Simulation summary

Co2 Ge2 W1 (Fmmm, no. 69) | SevenNet-l3i5 (machine-learned potential) | single-crystal elastic constant C11 164.2 GPa | single-crystal elastic constant C12 356.1 GPa | single-crystal elastic constant C13 182.0 GPa | single-crystal elastic constant C33 281.4 GPa | single-crystal elastic constant C44 5.19 GPa
Cu2 Ga1 Zr1 (Fm3̄m, no. 225) | SevenNet-0 (machine-learned potential) | single-crystal elastic constant C11 118.8 GPa | single-crystal elastic constant C12 135.5 GPa | single-crystal elastic constant C44 0.46 GPa
Au1 Ba8 Cu3 Ir4 (R3m, no. 160) | PET-OMat-S (machine-learned potential) | single-crystal elastic constant C11 52.19 GPa | single-crystal elastic constant C12 24.37 GPa | single-crystal elastic constant C13 0.11 GPa | single-crystal elastic constant C33 0.12 GPa | single-crystal elastic constant C44 -0.10 GPa | maximum phonon frequency at Γ (simulation cell) 180.9 cm⁻¹
Fe2CuAl3 (P4/mmm) | r2SCAN (remark: doubtful) | single-crystal elastic constant C11 123.9 GPa | single-crystal elastic constant C12 175.7 GPa | single-crystal elastic constant C13 89.73 GPa | single-crystal elastic constant C33 233.7 GPa | single-crystal elastic constant C44 94.11 GPa
t-ZrO₂ | PBEsol | single-crystal elastic constant C11 372.5 GPa | single-crystal elastic constant C12 223.2 GPa | single-crystal elastic constant C13 65.46 GPa | single-crystal elastic constant C33 312.1 GPa | single-crystal elastic constant C44 34.28 GPa
Ag1 F6 Pt1 (P3̄1c, no. 163) | PET-MAD-S 1.6 (machine-learned potential) | single-crystal elastic constant C11 50.85 GPa | single-crystal elastic constant C12 24.99 GPa | single-crystal elastic constant C13 27.88 GPa | single-crystal elastic constant C33 52.19 GPa | single-crystal elastic constant C44 -0.63 GPa
ScCuSe2 (P-3m1) | MACE-MPA-0 (machine-learned potential) | single-crystal elastic constant C11 109.2 GPa | single-crystal elastic constant C12 53.08 GPa | single-crystal elastic constant C13 45.79 GPa | single-crystal elastic constant C33 140.1 GPa | single-crystal elastic constant C44 4.88 GPa
Mg2 P2 Pt5 (P4/mmm, no. 123) | PET-OMat-S (machine-learned potential) | single-crystal elastic constant C11 228.4 GPa | single-crystal elastic constant C12 101.3 GPa | single-crystal elastic constant C13 139.1 GPa | single-crystal elastic constant C33 223.8 GPa | single-crystal elastic constant C44 67.55 GPa